Calculated properties

Within GGA-PBE, Pd1 Se2 (space group Pa-3, #205) is found to have a lowest optical phonon at the zone centre (negative if imaginary) of 68.25 cm⁻¹. galena (PbS) (space group Fm-3m, #225) (uniaxial strain ε = -0.75% along [001]) was studied in PET-OMat-S (machine-learned potential), where its lowest optical phonon at the zone centre (negative if imaginary) equals 40.57 cm⁻¹. Within GGA-PBE, a nanosheet of Hf1 S2 is found to have a lowest optical phonon at the zone centre (negative if imaginary) of 142.1 cm⁻¹. ordered MgSe0.2Te0.8 (space group I-4, #82) was studied in PET-OMat-S+D3(BJ) (machine-learned potential), where its lowest optical phonon at the zone centre (negative if imaginary) equals 54.58 cm⁻¹.